LDA on r²SCAN+rVV10 geometries gives an unsupported MgO(100) film (NaCl structure, Fm-3m, 8 cation layers) (2×2 cell, with 5 H2O taken up on each face per 35 Å² cell) (remark: not checked against measurements) an energy relative to the bulk rock salt (Fm-3m) phase and free H2O at 0 K of -235.8 meV per cation.